Formula; Space group; Theory; D_calc [g/cm³]; Mean nearest-neighbor separation [Å]; Lattice parameter along the a axis [Å]; Unit cell dimension b [Å]; Lattice parameter c [Å]; Angle β between the conventional lattice vectors a and c [°]
ordered Mg0.375Cd0.625S; Pm, monoclinic; LDA; 3.982; 2.452; 7.002; 4.050; 13.11; 90.01